Computed values

| compound | system | method | remark | result |
|---|---|---|---|---|
| aqueous cleavage of the B-O bond of B(OH)F-OSi(OH)₃ (a cluster model of borosilicate glass) by two HF | 3 further explicit waters, etchant at 1 mol/L, its parts already together, associative path | ωB97M-V/SMD//B3LYP-D4 | this method missed its lab check; no saddle was found, so a constrained structure stands in for it | electronic energy of the second transition state relative to the separated reactants (B-O breaks and 3 H transfers) -25.4 kJ/mol |
| the aqueous cleavage of the Si-Si bond of Si(OSiH3)(SiH3)2-SiH3 (a cluster model of silicon under its native oxide) by OH⁻ | 3 further explicit waters, etchant at 1 mol/L, associative path | ωB97M-V/SMD//B3LYP-D4 | this method missed its lab check | electronic energy of the second transition state relative to the separated reactants (Si-Si breaks) -45.3 kJ/mol |
| aqueous H₂O₂/NH₃ oxidation of the Si-H bond, with Si(OSiH₃)₂(SiH₃)-H as a cluster model of the native oxide of silicon | 3 further explicit waters, etchant at 1 mol/L, its parts already together, multistep oxidation | ωB97M-V/SMD//B3LYP-D4 | this method missed its lab check; probably too high, as this functional overestimates saddles with a long O-O bond | electronic energy of the second transition state relative to the separated reactants (H-O forms, Si-H breaks, O-O breaks and H transfer) 11.6 kJ/mol |
| aqueous cleavage of the Si-O bond of Si-OH at a corner of the cube Si8O12, whose other corners bear H (a cluster model of SiO2) by H3PO4 | 3 further explicit waters, etchant at 1 mol/L, associative path | ωB97M-V/SMD//B3LYP-D4 | this method missed its lab check; a structure keeps a stray imaginary mode; the vibrations don't confirm a saddle | electronic energy of the second transition state relative to the separated reactants (3 H transfers) 8.8 kJ/mol |
| neutral Ga–As bond hydrolysis in Ga(OH)₂(H₂O)–AsH₂ (GaAs cluster model) in water | 3 further explicit waters, in pure water, hydrolysis | ωB97M-V/SMD//B3LYP-D4 | this method missed its lab check; includes the metal's uptake of water; the metal may hold too few waters | electronic energy of the second transition state relative to the separated reactants (Ga-As breaks) -28.8 kJ/mol |